DFT results

We ran r2SCAN with spin-orbit coupling on Sn₃Bi₂Se₆ (space group No. 166) and found that its inversion energy by r2SCAN (negative if inverted) is 0.16 eV.

When Dy₆Pr₁₇LaO₃₆ (space group No. 1) is calculated with HSE06 (remark: 4f levels left out), the calculated band gap is 5.4 eV.